Ba3Rh2Bi4 (space group C2/m) by r2SCAN+rVV10 -> density of states at the Fermi level 0.45 per eV per atom
Ti3CoTe (space group #11) by DFT-r2SCAN -> formation energy per atom -0.39 eV atom⁻¹
Mg2AgAl (space group #47) by DFT-r2SCAN -> avg. Bader vol. (Mg) 6.5 Å3, avg. Bader vol. (Ag) 30.9 Å3, avg. Bader vol. (Al) 30.2 Å3
BaRhNpS3 (space group #11) by DFT-r2SCAN -> Rh atomic magnetic moment μ(Rh) -0.31 μB, Np atomic magnetic moment μ(Np) 3.47 μB